DFT results

PET-OMat-S (machine-learned potential) run on Sc3FeO (space group Pm-3m) finished: arithmetic mean of the Voigt and Reuss shear moduli = 58.88 GPa, isotropic Young's modulus in the Voigt–Reuss–Hill (VRH) scheme = 144.9 GPa, c11 = 154.4 GPa, c12 = 57.07 GPa, c44 = 66.85 GPa, Poisson's ratio from the Hill-averaged bulk and shear moduli = 0.230
PET-OMat-S (machine-learned potential) run on Mg4PtCu (space group I422) finished: arithmetic mean of the Voigt and Reuss shear moduli = 27.20 GPa, isotropic Young's modulus in the Voigt–Reuss–Hill (VRH) scheme = 71.63 GPa, c11 = 90.41 GPa, c12 = 70.63 GPa, c13 = 35.97 GPa, c33 = 120.5 GPa
MACE-MPA-0 (machine-learned potential) run on Mo7Ag (space group P4/mmm) finished: arithmetic mean of the Voigt and Reuss shear moduli = 69.83 GPa, isotropic Young's modulus in the Voigt–Reuss–Hill (VRH) scheme = 190.6 GPa, c11 = 316.7 GPa, c12 = 192.4 GPa, c13 = 186.7 GPa, c33 = 348.6 GPa
PET-MAD-S 1.6 (machine-learned potential) run on BaSr2Pb3Se5S (space group P1) finished: arithmetic mean of the Voigt and Reuss shear moduli = 27.12 GPa, isotropic Young's modulus in the Voigt–Reuss–Hill (VRH) scheme = 67.88 GPa, largest normal-mode wavenumber at the simulation cell's Brillouin-zone center = 189.9 cm⁻¹, mixing enthalpy with respect to C2/m BaSr2Pb3S6 and C2/m BaSr2Pb3Se6 = 3.226 meV atom⁻¹, Poisson's ratio from the Hill-averaged bulk and shear moduli = 0.252, longitudinal acoustic velocity (polycrystalline average) = 3.648 km s⁻¹
PET-MAD-S 1.6+D3(BJ) (machine-learned potential) run on SrPdBr6 (space group R-3m) (remark: doubtful: it relaxed to a cell whose proportions differ from the given one's by over 8%) finished: arithmetic mean of the Voigt and Reuss shear moduli = 8.39 GPa, isotropic Young's modulus in the Voigt–Reuss–Hill (VRH) scheme = 21.55 GPa, c11 = 17.15 GPa, c12 = 9.02 GPa, c13 = 20.51 GPa, c33 = 61.30 GPa
PET-OMat-S (machine-learned potential) run on KTlPbI4 (space group Cm) finished: arithmetic mean of the Voigt and Reuss shear moduli = 5.61 GPa, isotropic Young's modulus in the Voigt–Reuss–Hill (VRH) scheme = 14.11 GPa, largest normal-mode wavenumber at the simulation cell's Brillouin-zone center = 101.1 cm⁻¹, mixing enthalpy with respect to C2/m Tl2PbI4 and C2/m K2PbI4 = -0.431 meV atom⁻¹, Poisson's ratio from the Hill-averaged bulk and shear moduli = 0.258, longitudinal acoustic velocity (polycrystalline average) = 1.865 km s⁻¹
Stillinger-Weber (force field) run on CdHgZn2TeSe3 (space group Cm) finished: arithmetic mean of the Voigt and Reuss shear moduli = 26.62 GPa, isotropic Young's modulus in the Voigt–Reuss–Hill (VRH) scheme = 69.52 GPa, largest normal-mode wavenumber at the simulation cell's Brillouin-zone center = 304.4 cm⁻¹, mixing enthalpy with respect to P-42m CdHgZn2Se4 and P-42m CdHgZn2Te4 = 12.42 meV atom⁻¹, Poisson's ratio from the Hill-averaged bulk and shear moduli = 0.306, longitudinal acoustic velocity (polycrystalline average) = 3.889 km s⁻¹
PET-MAD-S 1.6 (machine-learned potential) run on barium fluorogermanate (space group R-3) finished: arithmetic mean of the Voigt and Reuss shear moduli = 7.91 GPa, isotropic Young's modulus in the Voigt–Reuss–Hill (VRH) scheme = 21.04 GPa, c11 = 38.24 GPa, c12 = 14.67 GPa, c13 = 9.15 GPa, c33 = 43.33 GPa
MACE-MPA-0 (machine-learned potential) run on Nb2MoPt (space group P4/mmm) finished: arithmetic mean of the Voigt and Reuss shear moduli = 61.77 GPa, isotropic Young's modulus in the Voigt–Reuss–Hill (VRH) scheme = 168.9 GPa, c11 = 317.6 GPa, c12 = 189.8 GPa, c13 = 162.4 GPa, c33 = 262.4 GPa
PET-OMat-S (machine-learned potential) run on YPd2CuGa2 (space group P-3m1) finished: arithmetic mean of the Voigt and Reuss shear moduli = 13.93 GPa, isotropic Young's modulus in the Voigt–Reuss–Hill (VRH) scheme = 39.92 GPa, c11 = 170.0 GPa, c12 = 100.2 GPa, c13 = 75.69 GPa, c33 = 100.9 GPa
PET-MAD-S 1.6 (machine-learned potential) run on BaZn3Si (space group I4mm) finished: arithmetic mean of the Voigt and Reuss shear moduli = 30.91 GPa, isotropic Young's modulus in the Voigt–Reuss–Hill (VRH) scheme = 78.08 GPa, c11 = 95.70 GPa, c12 = 25.60 GPa, c13 = 44.20 GPa, c33 = 74.88 GPa
PET-OMAD-S (machine-learned potential) run on LiCaBN2 (space group I-4m2) finished: arithmetic mean of the Voigt and Reuss shear moduli = 12.81 GPa, isotropic Young's modulus in the Voigt–Reuss–Hill (VRH) scheme = 35.93 GPa, c11 = 75.48 GPa, c12 = 61.37 GPa, c13 = 44.92 GPa, c33 = 97.52 GPa
PBEsol run on ScZnInO4 (space group Imma) finished: arithmetic mean of the Voigt and Reuss shear moduli = 65.01 GPa, isotropic Young's modulus in the Voigt–Reuss–Hill (VRH) scheme = 171.1 GPa, Poisson's ratio from the Hill-averaged bulk and shear moduli = 0.316, longitudinal acoustic velocity (polycrystalline average) = 6.559 km s⁻¹, polycrystalline transverse sound velocity = 3.402 km s⁻¹
SevenNet-0 (machine-learned potential) run on Sc2B2O4SeS (space group Cm) finished: arithmetic mean of the Voigt and Reuss shear moduli = 15.16 GPa, isotropic Young's modulus in the Voigt–Reuss–Hill (VRH) scheme = 41.78 GPa, Poisson's ratio from the Hill-averaged bulk and shear moduli = 0.378, longitudinal acoustic velocity (polycrystalline average) = 5.248 km s⁻¹, polycrystalline transverse sound velocity = 2.326 km s⁻¹, Debye temperature from elastic constants = 304.1 K
PET-OMat-S (machine-learned potential) run on Mn2Pt3 (space group I4/mmm) (remark: not the ground state) finished: arithmetic mean of the Voigt and Reuss shear moduli = 66.45 GPa, isotropic Young's modulus in the Voigt–Reuss–Hill (VRH) scheme = 175.1 GPa, c11 = 269.3 GPa, c12 = 87.69 GPa, c13 = 127.7 GPa, c33 = 215.1 GPa
EAM (force field) run on Ni2Pd7 (space group Fmmm) finished: arithmetic mean of the Voigt and Reuss shear moduli = 51.51 GPa, isotropic Young's modulus in the Voigt–Reuss–Hill (VRH) scheme = 141.3 GPa, largest normal-mode wavenumber at the simulation cell's Brillouin-zone center = 210.7 cm⁻¹, Poisson's ratio from the Hill-averaged bulk and shear moduli = 0.371, longitudinal acoustic velocity (polycrystalline average) = 4.721 km s⁻¹, polycrystalline transverse sound velocity = 2.135 km s⁻¹
PET-MAD-S 1.6 (machine-learned potential) run on ordered ScZrSi1.5Ge0.5As2 (space group Fmm2) finished: arithmetic mean of the Voigt and Reuss shear moduli = 32.79 GPa, isotropic Young's modulus in the Voigt–Reuss–Hill (VRH) scheme = 88.09 GPa, largest normal-mode wavenumber at the simulation cell's Brillouin-zone center = 278.3 cm⁻¹, Poisson's ratio from the Hill-averaged bulk and shear moduli = 0.343, longitudinal acoustic velocity (polycrystalline average) = 5.018 km s⁻¹, polycrystalline transverse sound velocity = 2.453 km s⁻¹
MACE-MPA-0 (machine-learned potential) run on Ru3CuAl4 (space group Pmmm) finished: arithmetic mean of the Voigt and Reuss shear moduli = 103.5 GPa, isotropic Young's modulus in the Voigt–Reuss–Hill (VRH) scheme = 260.7 GPa, Poisson's ratio from the Hill-averaged bulk and shear moduli = 0.259, longitudinal acoustic velocity (polycrystalline average) = 6.600 km s⁻¹, polycrystalline transverse sound velocity = 3.763 km s⁻¹, Debye temperature from elastic constants = 523.2 K
PET-MAD-S 1.6 (machine-learned potential) run on Na2Ag2Cl3Br (space group P4/mmm) finished: arithmetic mean of the Voigt and Reuss shear moduli = 12.75 GPa, isotropic Young's modulus in the Voigt–Reuss–Hill (VRH) scheme = 34.34 GPa, largest normal-mode wavenumber at the simulation cell's Brillouin-zone center = 207.2 cm⁻¹, mixing enthalpy with respect to Pm-3m Na4Cl3Br and Pm-3m Ag4Cl3Br = -3.832 meV atom⁻¹, Poisson's ratio from the Hill-averaged bulk and shear moduli = 0.346, longitudinal acoustic velocity (polycrystalline average) = 3.640 km s⁻¹
PBEsol run on Mg2ZrSO3 (space group Cm) finished: arithmetic mean of the Voigt and Reuss shear moduli = 47.26 GPa, isotropic Young's modulus in the Voigt–Reuss–Hill (VRH) scheme = 122.0 GPa, largest normal-mode wavenumber at the simulation cell's Brillouin-zone center = 663.6 cm⁻¹, mixing enthalpy with respect to C2/m Mg2ZrO4 and C2/m Mg2ZrS4 = 57.26 meV atom⁻¹, Poisson's ratio from the Hill-averaged bulk and shear moduli = 0.290, longitudinal acoustic velocity (polycrystalline average) = 6.734 km s⁻¹
PET-OMat-S (machine-learned potential) run on Ge3C (space group R-3m) finished: arithmetic mean of the Voigt and Reuss shear moduli = 48.29 GPa, isotropic Young's modulus in the Voigt–Reuss–Hill (VRH) scheme = 121.0 GPa, c11 = 134.2 GPa, c12 = 46.02 GPa, c13 = 47.58 GPa, c33 = 195.3 GPa
PBEsol run on In2GaPAs2 (space group I-4m2) finished: arithmetic mean of the Voigt and Reuss shear moduli = 32.44 GPa, isotropic Young's modulus in the Voigt–Reuss–Hill (VRH) scheme = 83.01 GPa, c11 = 111.6 GPa, c12 = 27.64 GPa, c13 = 48.23 GPa, c33 = 92.71 GPa
SevenNet-l3i5+D3(BJ) (machine-learned potential) run on La2Au2S5O (space group P1) finished: arithmetic mean of the Voigt and Reuss shear moduli = 15.39 GPa, isotropic Young's modulus in the Voigt–Reuss–Hill (VRH) scheme = 42.49 GPa, largest normal-mode wavenumber at the simulation cell's Brillouin-zone center = 398.9 cm⁻¹, mixing enthalpy with respect to P21/m LaAuO3 and P21/m LaAuS3 = 12.86 meV atom⁻¹, Poisson's ratio from the Hill-averaged bulk and shear moduli = 0.380, longitudinal acoustic velocity (polycrystalline average) = 3.528 km s⁻¹
PBEsol run on Li2MnSnSe4 (space group I-4) finished: arithmetic mean of the Voigt and Reuss shear moduli = 11.46 GPa, isotropic Young's modulus in the Voigt–Reuss–Hill (VRH) scheme = 30.86 GPa, largest atomic spin magnetic moment = 4.134 μ_B, Poisson's ratio from the Hill-averaged bulk and shear moduli = 0.346, longitudinal acoustic velocity (polycrystalline average) = 3.397 km s⁻¹, polycrystalline transverse sound velocity = 1.648 km s⁻¹
SevenNet-0 (machine-learned potential) run on Ge3Si2C (space group P3m1) finished: arithmetic mean of the Voigt and Reuss shear moduli = 31.20 GPa, isotropic Young's modulus in the Voigt–Reuss–Hill (VRH) scheme = 83.01 GPa, c11 = 109.6 GPa, c12 = 59.15 GPa, c13 = 60.75 GPa, c33 = 167.1 GPa
SevenNet-l3i5+D3(BJ) (machine-learned potential) run on NaGaSbH (space group P3m1) finished: arithmetic mean of the Voigt and Reuss shear moduli = 11.95 GPa, isotropic Young's modulus in the Voigt–Reuss–Hill (VRH) scheme = 31.60 GPa, c11 = 54.17 GPa, c12 = 30.16 GPa, c13 = 18.94 GPa, c33 = 34.34 GPa
PET-OMat-S (machine-learned potential) run on Cu2CdSnS2Se2 (space group C2) finished: arithmetic mean of the Voigt and Reuss shear moduli = 21.52 GPa, isotropic Young's modulus in the Voigt–Reuss–Hill (VRH) scheme = 57.39 GPa, largest normal-mode wavenumber at the simulation cell's Brillouin-zone center = 301.7 cm⁻¹, Poisson's ratio from the Hill-averaged bulk and shear moduli = 0.333, longitudinal acoustic velocity (polycrystalline average) = 4.094 km s⁻¹, polycrystalline transverse sound velocity = 2.047 km s⁻¹
SevenNet-l3i5+D3(BJ) (machine-learned potential) run on ScFBrI (space group R3m) finished: arithmetic mean of the Voigt and Reuss shear moduli = 5.19 GPa, isotropic Young's modulus in the Voigt–Reuss–Hill (VRH) scheme = 14.49 GPa, c11 = 50.96 GPa, c12 = 45.52 GPa, c13 = 4.35 GPa, c33 = 28.27 GPa
PET-OMat-S (machine-learned potential) run on WAl2Cu (space group P4/mmm) finished: arithmetic mean of the Voigt and Reuss shear moduli = 32.26 GPa, isotropic Young's modulus in the Voigt–Reuss–Hill (VRH) scheme = 90.31 GPa, c11 = 293.5 GPa, c12 = 72.98 GPa, c13 = 108.5 GPa, c33 = 194.5 GPa
PET-OMAD-S+D3(BJ) (machine-learned potential) run on BaRuCdH6 (space group Cm) finished: arithmetic mean of the Voigt and Reuss shear moduli = 25.12 GPa, isotropic Young's modulus in the Voigt–Reuss–Hill (VRH) scheme = 65.99 GPa, Poisson's ratio from the Hill-averaged bulk and shear moduli = 0.314, longitudinal acoustic velocity (polycrystalline average) = 3.968 km s⁻¹, polycrystalline transverse sound velocity = 2.067 km s⁻¹, Debye temperature from elastic constants = 307.8 K
PET-OMAD-S (machine-learned potential) run on Hf2PdPt3 (space group P4mm) finished: arithmetic mean of the Voigt and Reuss shear moduli = 55.45 GPa, isotropic Young's modulus in the Voigt–Reuss–Hill (VRH) scheme = 151.7 GPa, c11 = 226.8 GPa, c12 = 193.5 GPa, c13 = 149.6 GPa, c33 = 289.3 GPa
PET-OMat-S (machine-learned potential) run on Ge6S2Se3Te (space group C2/m) finished: arithmetic mean of the Voigt and Reuss shear moduli = 22.21 GPa, isotropic Young's modulus in the Voigt–Reuss–Hill (VRH) scheme = 54.46 GPa, Poisson's ratio from the Hill-averaged bulk and shear moduli = 0.226, longitudinal acoustic velocity (polycrystalline average) = 3.513 km s⁻¹, polycrystalline transverse sound velocity = 2.090 km s⁻¹, Debye temperature from elastic constants = 240.4 K